Sc3SbTe2 [P-3m1, trigonal] by DFT-r2SCAN -> resistivity at 300 K of a square wire 8 nm wide in r2SCAN 58.1 μΩ cm
FeB-type titanium monosilicide by DFT-r2SCAN -> resistivity at 300 K of a square wire 8 nm wide in r2SCAN 55.3 μΩ cm